DFT-PBEsol gives rutile-phase TiO2 with 1 substitutional Zr on the Ti sublattice per 8-formula-unit supercell ((101) layer strained to match IrO2 in plane, space group P-1, indexed on the ideal rutile cell, single domain, fixed lattice vectors, 0 K) (remark: the same calculation in r2SCAN+rVV10 missed its lab check; a very soft mode makes the permittivity uncertain normal to the film; for one orientation of the dopants; undoped rutile TiO2 comes out much too soft) a directionally averaged static relative permittivity ε_r of 238, a static dielectric constant perpendicular to the film of 436, a static ε_r (E ∥ a) of 216, a static dielectric constant along b of 134 and a c-axis static κ of 364.
harmonic transition-state theory on rev-vdW-DF2 predicts that Ni(CH2CHCH2)2* dissociation to Ni(CH2CHCH2)(CH2CHCH)* + H* on the NiSi(111) surface exposing both Ni and Si (remark: this method missed its lab check on barriers) has a 200 °C forward rate constant, log10(k/s⁻¹) of 1.9, a 300 °C forward rate constant, log10(k/s⁻¹) of 3.8, a 400 °C forward rate constant, log10(k/s⁻¹) of 5.2, a base-10 logarithm of the per-site reverse rate constant in s⁻¹ at 300 °C and unit coverages of -3.5 and a log10 of the reactive sticking coefficient at 300 °C of 0.0.
HSE06 (partly with r2SCAN force constants) + T-matrix and Boltzmann transport predicts that O at an interstitial site in zinc-blende gallium(III) arsenide (F-43m) (q = -2, n_def = 1 × 10²⁰ cm⁻³, no scattering by free carriers) (remark: the same calculation in r2SCAN missed its lab check on dopants that give free carriers; the defect's scattering is probably a little low) has a lattice thermal conductivity at room temperature with defect scattering from force-constant changes only (defect mass neglected) of 24.6 W/m-K.
hybrid DFT (HSE06) gives Ti at an interstitial site in quartz-type germanium oxide a minimum Ti–O interatomic distance in charge state +4 of 1.69 angstrom, a minimum Ti–O interatomic distance in charge state +3 of 1.76 angstrom, a minimum Ti–O interatomic distance in charge state +2 of 1.72 angstrom, a minimum Ti–O interatomic distance in charge state +1 of 1.76 angstrom and a minimum Ti–O interatomic distance in charge state 0 of 1.75 angstrom.
rev-vdW-DF2 on r2SCAN+rVV10 geometries gives one H2O molecule in hydrogenated amorphous silicon (a-Si:H) containing 10% hydrogen (H12Si108 supercell) (lowest-energy interstitial site of one cell, centre 2.31 Å from the nearest pristine host atom, shortest nonbonded contact H···H 1.94 Å) (remark: not checked against measurements; a learned potential made the glass; for the intact gas, which may also react with the glass) a solution energy E_sol (gas-phase reference, negative = bound) of -0.27 eV.
a collision-limit estimate on r2SCAN-D4//PBE0-D3(BJ) predicts that the gas-phase reaction BH2(SiH3) → BH(SiH3) + H (remark: not checked against measurements) has an upper bound on log10(k∞/s⁻¹) at 200 °C of -27.9, an upper bound on log10(k∞/s⁻¹) at 300 °C of -20.1 and an upper bound on log10(k∞/s⁻¹) at 400 °C of -14.6.
rev-vdW-DF2//r2SCAN+rVV10 gives the removal of one surface atom as Pt(g) on Pt(111) surface carrying 1.2 adsorbed iodine atoms per nm², with no termination before adsorption (cell area 0.80 nm²) (remark: not checked against measurements; an upper bound; r2SCAN+rVV10's magnetism here may be an artefact) an E_removal (easiest site found, any ligands from the surface) of 6.80 eV.
ωB97X-D3(BJ) predicts that gaseous IrFCl⁻ (triplet, anion of: chlorofluoroiridium) has a vibrational zero-point energy of 0.070 eV.
hybrid DFT (HSE06) gives H substituting for C in zinc-blende carborundum (charge state +3) (remark: from a small supercell, whose images affect the defect strongly; rough, as an atom is too loosely held to be harmonic) a spring constant for stretching between hydrogen and the closest silicon atom of -1.0 eV/Å² and a bond-stretching force constant between hydrogen and each of its 2nd to 4th closest silicon atoms of -2.0 eV/Å².
ωB97M-V//r2SCAN+rVV10 predicts that the reaction In(CO)* + 3 F* → In vacancy + InF3(CO)(g) at a top In atom (originally bonded to 6 F) on InF3(01-12) slab (cell area 1.17 nm²) (remark: not checked against measurements) has a ΔE_des of the etch product of 4.65 eV.
r2SCAN with half a core hole predicts that an O atom (neighbours Zn at 1.90 Å (which has 5 O), Zn at 1.92 Å (4 O), In at 2.06 Å (5 O)) in amorphous In-Ga-Zn oxide (In:Ga:Zn = 2:1:2) (defect-free, quenched sample 4, 1 eV broadening, energy scale calibrated to ZnO's measured peak) (remark: such values missed their lab check; a learned potential made the glass) has an O K-edge onset energy (σ = 0.25 Mb) of 531.36 eV, a centre of gravity of the oxygen K-edge X-ray absorption spectrum over 528–548 eV of 538.46 eV, an O K-edge NEXAFS peak position (1st of 2) of 537.2 eV and an O K-edge NEXAFS peak energy (2nd peak out of 2) of 541.8 eV.
r2SCAN+rVV10 gives a vacuum-separated HfO2 (001) slab containing 3 cation planes and constructed from the non-centrosymmetric orthorhombic structure (space group Pca2_1) (polar axis along c, 1×2 supercell, 1 O²⁻ transferred from the negative to the positive surface per 52 Å²) (remark: not checked against measurements; it may have no barrier to the lower form; only metastable) a surface excess stress parallel to the cell edge of length 5.01 Å (positive values indicate tension) of -0.44 N/m, a diagonal component of the surface stress tensor perpendicular to the 5.01 Å lattice vector (tension taken as positive) of 0.87 N/m and a magnitude of the shear component of the surface stress along the 5.01 Å axis of 0.51 N/m.
DFT-PBEsol gives perovskite SrHfO3:Sc,Ta (1 Sc_Hf + 1 Ta_Hf per 8 f.u.) (lowest arrangement found, stress-free, space group P-1, pseudocubic axes a ≤ b ≤ c, single domain at 0 K and fixed strain) (remark: the same calculation in r2SCAN+rVV10 missed its lab check) a directionally averaged static relative permittivity ε_r of 32.7, a static ε_r (E ∥ a) of 32.1, a static dielectric constant along b of 33.3 and a c-axis static κ of 32.7.
optB88-vdW//rev-vdW-DF2 predicts that the reaction TiCpCl2* → TiCpCl* + Cl* on Al-terminated Al3Ti(110) (remark: the same calculation in rev-vdW-DF2 missed its lab check) has a transition-state energy relative to the adsorbed reactant of 0.31 eV.
r2SCAN with HSE06 band edges predicts that Ni substituting for B in c-boron nitride (optimal growth conditions for doping, Ni at 0 eV and B at -1.6 eV on a chemical-potential scale where the pure elements are 0) (remark: not converged with the cell's size; an unsure finite-size correction; not checked against measurements) has a ΔE_f(q = -3) with the Fermi energy at the VBM of 20.19 eV.
transition-state theory on r2SCAN+rVV10 gives the reaction [C6H6N]* + CoCp2 → C5H5* + [C6H6N]Co(C5H5) (CoCp2 = bis(cyclopentadienyl)cobalt) at a full inhibitor layer of aniline (bound by aniline → C6H6N* + ½ H2; 5.4 per nm²) on bare Cu(111) (1.48 nm² cell, gas at 10 Pa) (remark: not checked against measurements; a surface atom is drawn up, over an unknown barrier; an inhibitor lifts off the surface, over an unknown barrier; from a constrained structure, not a true saddle; with estimated vibrations) an activation energy for reaction out of the adsorbed state from the Arrhenius equation at 250 °C of 2.89 eV, a log10(ν / s⁻¹) of the reaction out of the adsorbed state at 250 °C of 11.2, a lg(k/s⁻¹) for the reaction starting from the adsorbed state, 250 °C of -16.6 and a log10 of the reaction probability at 250 °C of -28.6.
ωB97X-D3(BJ) gives gaseous Pb(OH)4⁻ (doublet, anion of: tetrahydroxolead) a minimum Pb–O distance between central atom and ligand of 2.139 angstrom, a largest Pb–O separation between centre and ligand of 2.222 angstrom, a smallest O–Pb–O bond angle of 90 ° and a maximum O-Pb-O angle of 169 °.
r2SCAN + a wind-force scattering model gives the vacancy-mediated W self-diffusion jump in tetragonal W5Si3 (pentatungsten trisilicide) (I4/mcm) (start site W 16k, end site W 4b, hop length 3.02 Å, fractional (Δx, Δy, Δz) = (0.08, 0.28, -0.25)) (remark: this method missed its lab check; its sign is often wrong in transition metals) an electron-wind parameter K = ρZ_wind for I ∥ jump vector, counted negative when the wind drives the atom along the electron flow of -98 μΩ cm, a wind effective valence multiplied by resistivity, K, for current flow parallel to c (negative sign for a wind force along the electron flow) of 6 μΩ cm and an electron wind force coefficient K, ρZ*_wind, for I ⊥ c axis (negative if the atom is driven along the electron flow) of -118 μΩ cm.
HSE06-D3//r2SCAN+rVV10 predicts that acetone adsorbed on a free monolayer of MoS2 (coverage 0.72 per nm², intact) (remark: not checked against measurements) has an adsorption energy E_ads (negative = exothermic) of -0.44 eV.
HSE06 on r2SCAN+rVV10 geometries gives a vacuum-separated Hf0.5Zr0.5O2 (010) slab containing 6 cation planes and constructed from the non-centrosymmetric orthorhombic structure (space group Pca2_1) (polar axis [001], Hf planes alternating with Zr planes, NH-for-O substitution at a coverage of 2 per 27 Å² on each surface) (remark: not checked against measurements) a surface energy per unit area (mean of both faces, relative to the crystal and free NH3 and H2O at 0 K) of 2.83 J/m^2, an E − E_ref (ref.: bulk monoclinic P21/c with isolated NH3 and H2O at 0 K) of 847.0 meV per cation, a parent bulk phase energy with the monoclinic (P21/c) bulk set to zero of 66.5 meV per cation and a surface functionalization energy per O replaced by NH (from the bare film, reactant NH3, byproduct H2O, negative if downhill) of 0.826 eV.
r2SCAN with spin–orbit coupling predicts that hexagonal TlMg2 (P-62m) (structure optimized with r2SCAN) has a Fermi velocity averaged over the Fermi surface of 8.98 ×10⁵ m/s.
r2SCAN+rVV10 predicts that charge-compensated Gd/Sc co-doped polar orthorhombic Hf0.5Zr0.5O2 (Pca2_1) with Gd on 6.25% and Sc on 6.25% of cation sites and vacancies on 3.12% of O sites (zero stress, single Hf14Zr14Gd2Sc2O62 SQS, single domain, axis 1 ∥ long axis, axis 3 ∥ P (fluorite reference)) (remark: not checked against measurements; the polar phase is strongly distorted; functionals disagree widely) has a piezoelectric coefficient d33 of 0.2 pm/V and an effective d33,f of a film clamped by its substrate, along c of 0.39 pm/V.
r2SCAN+rVV10 predicts that the reaction In-O + H2O → In-OH + H-O of one molecule with one In-O bond in In2O3 glass (at one 2.15 Å bond picked as typical, with the attacked In bonded to 5 O, and the leaving O to 4 In at angles of 96°, 102° and 110° to the bond, in the product) (remark: a learned potential made the glass; other bonds change too; the molecule falls apart with no barrier; the attacked bond doesn't fully break) has a leaving-group distance d(In–O_lg) at the attacked In of 2.32 angstrom, an internuclear distance r between the attacked indium and the oxygen of the attacking molecule of 2.16 angstrom, an interatomic distance between the reacting molecule's O and the migrating H of 2.14 angstrom and an O(leaving)–H(transferred) distance of 0.99 angstrom.
DFT (r2SCAN) predicts that interstitial hydrogen in amorphous indium gallium zinc oxide (In:Ga:Zn = 2:1:3) (O bonded to In ×1, Ga ×1 and Zn ×2, mean of such sites) (remark: a learned potential made the glass; not checked against measurements) has a site energy relative to the O-site mean in charge state +1 of 0.20 eV.
HSE06 on r2SCAN geometries predicts that an O atom (bonded to 2 In and 1 Ga; 2.63 Å from the defect) at interstitial H (charge -1; as H on metal; nearest metals Zn at 1.6 Å, In at 1.8 Å, In at 3.4 Å, In at 3.4 Å and Zn at 3.4 Å) in amorphous InGaZnO4 (cooled at 3 K/ps) (remark: such values missed their lab check; a learned potential made the glass; usually not the lowest form at this charge; includes a lasting rearrangement of the glass) has a ¹⁷O quadrupolar coupling constant C_Q of 4.98 MHz.
PBE0-D3(BJ)/SMD//B3LYP-D4 predicts that the breaking of the Si-Sn bond in a cluster model of SiGeSn, SiF3-SnH3, on reaction with OH⁻ in the aqueous phase (extra explicit waters: 3, etchant: 1 M, mechanism: associative) (remark: this method missed its lab check) has a Gibbs energy of the fourth intermediate relative to the separated reactants (with the bond broken and a new group on the center, 25 °C) of -63.4 kJ/mol, a free energy of the fifth transition state (hydrogen transfer) with respect to the isolated reactants at 25 °C of -56.9 kJ mol⁻¹ and a G_rel of the product complex (25 °C, reference: infinitely separated reactants) of -141.4 kJ mol⁻¹.
r2SCAN on r2SCAN+rVV10 geometries gives the reaction Si-O + HF → Si-F + H-O of one molecule with one Si-O bond in non-crystalline SiO2 of normal mass density from a bond-switching simulation (attack on the Si of an SiO4 unit at one 1.62 Å bond chosen for a low saddle point, leaving O shared by 2 Si with a bridging angle of 122°) (remark: the same calculation in r2SCAN+rVV10 missed its lab check on reaction energies; the glass is a bond-switching model; the attacked bond doesn't fully break) a product-state energy with the free molecule plus empty glass as the zero of energy (negative = more stable) of -0.43 eV.
ωB97M(2)//PBE0-D3(BJ) gives the gas-phase reaction CdF → Cd + F a DH_298 (bond dissociation enthalpy) of 247.5 kJ mol⁻¹.
RPBE//rev-vdW-DF2 gives the reaction Pt(CH3)(Cp)* → Pt(CH3)* + (Cp)* on Si-terminated PtSi(011) (axes b < a < c) (remark: the surface itself rearranges) a transition-state energy relative to the adsorbed reactant of 0.07 eV.
ωB97M-V//ωB97X-D3(BJ) gives the reaction WO2F2(g) → WOF2(g) + O(g) (remark: not checked against measurements) a bond dissociation energy D_0 of 6.85 eV.
DFT-PBEsol predicts that the band of the C-H stretch of CH bonded to three C (3 modes per cell) at the reacting site after the step C-H* + SiMe3(NMe2) → C-SiMe3* + HNMe2 on diamond(111) with 1 ML of H (one on each surface C atom) (simulation cell of 0.9 nm²) (remark: the product may have lower forms) has an intensity-weighted average harmonic wavenumber of 3026 1/cm.
r2SCAN+rVV10//rev-vdW-DF2 gives the reaction Ru(cymene)(tmm)* → Ru(cyclo[C(C(CH3)2)CHCHC(CH3)CHCH])(tmm)* + H* on Ru(0001) precovered with 5.0 H per nm² (1.59 nm² cell, cymene: p-cymene, tmm: trimethylenemethane) (remark: the same calculation in rev-vdW-DF2 missed its lab check on clean surfaces' barriers; the search may have missed a lower arrangement of the layer) a transition-state energy relative to the adsorbed reactant of 0.15 eV and a difference in gas-referenced transition-state energy between the covered and clean surfaces (covered − clean) of 0.15 eV.